{"formula": "F6 In1 Ni1", "sg": "No. 148", "xc": "r²SCAN", "net magnetic moment μ [μB/atom]": 0.38}
{"formula": "Ca1 Ni1 O3", "sg": "No. 140", "case": "(100) facet, 10.1-Å-thick slab", "xc": "HSE", "net magnetic moment μ [μB/atom]": 0.20}
{"formula": "Fe2 Ni3 Pt5", "sg": "No. 123", "case": "(110) facet, 7.6-Å-thick slab", "xc": "HSE", "net magnetic moment μ [μB/atom]": 1.23}
{"formula": "PrAsO4", "sg": "I41/a", "xc": "HSE", "net magnetic moment μ [μB/atom]": 0.33}
{"formula": "TaCrAlC", "sg": "P63mc", "case": "(10-10) surface, 7.7 Å film", "xc": "AM05", "net magnetic moment μ [μB/atom]": 0.29}
{"formula": "LiMnF4", "sg": "P21/c", "case": "(010) surface, 11.6 Å film", "xc": "r²SCAN+rVV10", "net magnetic moment μ [μB/atom]": 0.67}
{"formula": "Ni4 Zn1", "sg": "No. 87", "case": "(100) facet, 8.3-Å-thick slab", "xc": "HSE", "net magnetic moment μ [μB/atom]": 0.66}
{"formula": "Ba2DySbO6", "sg": "Fm-3m", "xc": "r²SCAN", "net magnetic moment μ [μB/atom]": 0.50}
{"formula": "Fe1 Pt2", "sg": "No. 139", "case": "(001) facet, 11.3-Å-thick slab", "xc": "LDA", "net magnetic moment μ [μB/atom]": 1.23}
{"formula": "Al4 Co1 Ir5", "sg": "No. 123", "case": "(110) facet, 8.4-Å-thick slab", "xc": "HISS", "net magnetic moment μ [μB/atom]": 0.34}
{"formula": "MgMnTe2", "sg": "P-4m2", "xc": "WC", "remark": "not the ground state", "net magnetic moment μ [μB/atom]": 1.25}
{"formula": "Cr1 La1 S3", "sg": "No. 62", "case": "(010) facet, 5.7-Å-thick slab", "xc": "HSEsol", "net magnetic moment μ [μB/atom]": 0.60}
{"formula": "I1 N1 U1", "sg": "No. 129", "case": "two-dimensional crystal, N = 2 layers", "xc": "LDA+U", "net magnetic moment μ [μB/atom]": 0.67}
{"formula": "Co1 Cu2 Ru1", "sg": "No. 123", "case": "(110) facet, 8.8-Å-thick slab", "xc": "LDA", "net magnetic moment μ [μB/atom]": 0.56}
{"formula": "Co1 Rh1", "sg": "No. 141", "case": "(110) facet, 5.1-Å-thick slab", "xc": "r²SCAN", "net magnetic moment μ [μB/atom]": 1.60}
{"formula": "Co1 Fe5 Mn2", "sg": "No. 187", "xc": "r²SCAN", "remark": "doubtful", "net magnetic moment μ [μB/atom]": 2.91}
{"formula": "Ir2 O6 Y1", "sg": "No. 162", "case": "(11-20) facet, 5.2-Å-thick slab", "xc": "HSE12s", "remark": "not the ground state", "net magnetic moment μ [μB/atom]": 0.33}
{"formula": "Ge2 Mn1 Zr1", "sg": "No. 129", "case": "(100) facet, 11.2-Å-thick slab", "xc": "r²SCAN+rVV10", "net magnetic moment μ [μB/atom]": 0.84}
{"formula": "C3 Cr1 Ta1 Zr1", "sg": "No. 44", "case": "(010) facet, 8.9-Å-thick slab", "xc": "rVV10", "net magnetic moment μ [μB/atom]": 0.32}
{"formula": "Fe4Rh5Zn", "sg": "P4/mmm", "xc": "HISS", "net magnetic moment μ [μB/atom]": 1.90}
{"formula": "D022 VAl3", "sg": "No. 139", "case": "(100) facet, 5.6-Å-thick slab", "xc": "r²SCAN", "net magnetic moment μ [μB/atom]": 0.21}
{"formula": "Fe5S4", "sg": "I4/m", "xc": "r²SCAN", "net magnetic moment μ [μB/atom]": 0.86}
{"formula": "Cr1 Ir3", "sg": "No. 221", "case": "(111) facet, 6.5-Å-thick slab", "xc": "r²SCAN+SOC", "remark": "doubtful", "net magnetic moment μ [μB/atom]": 0.47}
{"formula": "O6 V2 W1", "sg": "No. 136", "xc": "GGA-PBEsol", "net magnetic moment μ [μB/atom]": 0.39}